According to r²SCAN, PdCuZnGa (F-43m) has a wavelength at the reflectance minimum of 530 nm and a reflectivity at the dip of 26 %. According to r²SCAN, SrAu2F8 (I-4) has a mean Bader basin volume V_Bader of Sr of 16.8 Å^3, a mean Bader basin volume V_Bader of Au of 18.3 Å^3 and a mean Bader basin volume V_Bader of F of 14.2 Å^3. At the r²SCAN+U level, Ni4Ta2O9 (P-3c1) shows a bulk modulus of 192 GPa. At the r²SCAN level, La2AgCuO2Te2 (P-4m2) shows a mean Bader basin volume V_Bader of Ag of 20.0 Å^3, a mean Bader basin volume V_Bader of La of 20.2 Å^3, a mean Bader basin volume V_Bader of Cu of 15.4 Å^3, a mean Bader basin volume V_Bader of O of 13.7 Å^3 and a mean Bader basin volume V_Bader of Te of 34.3 Å^3. At the r²SCAN level, Sm2CoGe2 (C2/m) shows an average Bader charge of Sm of 1.36 e, an average Bader charge of Co of -0.37 e and an average Bader charge of Ge of -1.18 e. At the r²SCAN level, NaBi2OsO6 (R3) shows a V/N of 13.7 Å³/atom. At the r²SCAN level, LaScAl6 (P-6m2) shows a theoretical band gap Eg of 0.00 eV. At the r²SCAN level, YAuGa6 (P4/mmm) shows a bare conduction-electron plasma energy Ep of 4.68 eV, a smallest eigenvalue of the unscreened plasma frequency tensor of 3.41 eV, a lowest-energy plasmon of 13.75 eV, a quasi-static Q_LSPR (−ε1/ε2) at 633 nm of 0.18, an opaque-surface solar absorptance α_sol of 32 % and a VLT (10 nm film) of 15 %. At the r²SCAN+rVV10 level, (CNS3Br)(AsF6) (P-1) shows an average Bader charge of C of 0.61 e, an average Bader charge of As of 3.26 e, an average Bader charge of N of -1.37 e, an average Bader charge of S of 0.51 e, an average Bader charge of Br of 0.20 e and an average Bader charge of F of -0.70 e. At the r²SCAN level, AgAu4Zn4 (I4/m) shows a Fermi-level DOS projected onto Ag 4d orbitals (per eV per Ag atom) of 0.041, a Fermi-level DOS projected onto Au 5d orbitals (per eV per Au atom) of 0.066 and a Fermi-level DOS projected onto Zn 3d orbitals (per eV per Zn atom) of 0.006. At the r²SCAN level, ScZrTaO6 (P42nm) shows a m* of holes parallel to the (001) plane of 1.9 m₀ and a c-axis hole effective mass of 2.3 m₀. At the r²SCAN level, Ta3Mo (Pmma) shows a N(EF) with SOC of 0.88 per eV per atom.